Computed values

- CdZn3S3Se (Amm2): r2SCAN hole conductivity effective mass (directional harmonic mean) 0.403 m0
- C6H8Br4Hg2N2 (P-1): HSE06+D3(BJ) K0 11 GPa
- Mn6SiGeC2 (I-42m): HSE06 (remark: doubtful: it relaxed to a cell whose proportions differ from the given one's by over 8%) calculated band gap 0.00 eV
- Fe3Co2Ni (P-3m1): MACE-MPA-0 (machine-learned potential) second-order elastic constant C44 68.04 GPa, VRH Poisson's ratio 0.321, polycrystalline longitudinal sound velocity 6.015 km/s, aggregate shear-wave velocity VS 3.091 km/s, θD from the mean sound velocity 454.1 K
- CF4 phase II, under 2 GPa pressure: DD-r²SCANH calculated band gap 17.33 eV
- CdGa3 (Cmmm), uniaxially strained by +2% along [010]: BEEF-vdW (remark: doubtful) strain energy 1.060 meV per atom
- Ti2C (P-3m1), fixed Zr2C cell: HSE06 calculated band gap 0.00 eV
- Ba4Au2BiP (Pmmm): r2SCAN (remark: without LO-TO splitting) top zone-centre optical mode 146 cm^-1
- Pb2ScBiO6 (Fm-3m), fixed Ba2ScBiO6 cell: LDA calculated minimum direct band gap 1.916 eV
- CsGeN (P4/nmm): r²SCAN+SOC (remark: doubtful: the cells may differ in a second way, such as a distortion that only some of them made, so their differences needn't come from the stated change) electron effective mass m* 1.55 m0
- 1T-TiS2, uniaxially strained by +1% along [0001]: HSE06+D3(BJ) calculated minimum direct band gap 1.150 eV
- Pb2Cd2SnS5 (I4mm), (110) biaxial strain, ε = +0.5%: PBEsol volume 23.3 Å³/atom
- Pd2Al (P63/mmc): HSE06 density of states within about 0.2 eV of the Fermi energy 0.223 states/eV per atom
- Sn4HgSeTe4 (I4mm), +1.5% shear strain between [110] and [001]: r²SCAN+rVV10 density of states within about 0.2 eV of the Fermi energy 0.258 states/eV per atom
- In3GaS4 (Cm), (100) in-plane biaxial strain of +2%, no out-of-plane cell relaxation: r²SCAN+D3(BJ) ⟨dNN⟩ 2.466 Å, min. In–1NN distance 2.514 Å, d_max from In to its first coordination shell 2.779 Å
- SrSnO3 (Imma), uniaxially strained by +3.6% along [010]: r2SCAN strain energy 11.11 meV per atom, uniaxial stress σ (positive in tension) 7.356 GPa
- LiBi (P63/mmc): MS2 (remark: doubtful) density of states within about 0.2 eV of the Fermi energy 0.389 states/eV per atom
- R-Nb2O5: TASK electron effective mass m* 0.68 m0; vs observed: Nb2O5 (phase not stated): electron mass 3 m_e (density-of-states)
- Mo4SSe3Te4 (Cm), under 8 GPa pressure: PBE0@PBE calculated band gap 1.22 eV
- Mg3Zn5S6Se2 (P3m1): PET-MAD-S 1.6 (machine-learned potential) K0 64 GPa
- Y2NBi (P4/nmm): rMS-RPBEl density of states within about 0.2 eV of the Fermi energy 0.087 states/eV per atom
- KH2PO3S (Cm): LDA electron effective mass m* 0.44 m0
- CaMnO2 (P4/mmm), fixed CaFeO2 cell: PBEsol density of states within about 0.2 eV of the Fermi energy 0.283 states/eV per atom, avg. Fermi velocity vF 2.529 10⁵ m/s, spin polarization around the Fermi energy -65.86 %, maximum site-projected spin moment 2.993 μ_B
- Zr2PdSi2 (Immm): r2SCAN lattice constant a 3.810 Å, cell length b 5.407 Å, lattice constant c 8.248 Å, mass density 6.743 g/cm^3, ⟨dNN⟩ 2.557 Å
- Co2Si (P63/mmc): r2SCAN formation energy from the elements -0.23 eV/atom; vs observed: Co2Si (Pnma): formation enthalpy -115 kJ/mol (298 K)
- SrCaAg2AsP (P-3m1): HSE06 calculated band gap 0.59 eV
- As2S2Se (Immm): MS-B86bl volume 22.2 Å³/atom
- Ba2PtCuAl4 (Amm2): LDA density of states within about 0.2 eV of the Fermi energy 0.527 states/eV per atom
- TiV2CrN4 (Imma), ordered, space group Imma, 62% unlike pairs: MACE-MPA-0 (machine-learned potential) K0 256 GPa
- CoPd3In2 (Cm): PBEsol total magnetic moment per atom 0.24 μB per atom
- BaLaPt (P4/nmm), fixed BaCaPt cell: HSE06 (remark: doubtful) density of states within about 0.2 eV of the Fermi energy 0.740 states/eV per atom
- PbMgSeTe (P2/m): PET-OMat-S (machine-learned potential) lowest ω_opt(Γ) (< 0 if imaginary) -49.46 cm^-1